{"formula": "the reaction Ru(CH2CHCHCH2)(PhEt)* → Ru(CH2CHCHCH)(PhEt)* + H* on Ru(10-15)", "case": "PhEt: ethylbenzene", "xc": "optB88-vdW//rev-vdW-DF2", "remark": "this method puts whole depositions too far uphill", "ΔE of reaction with adsorbates at infinite separation [eV]": -1.45}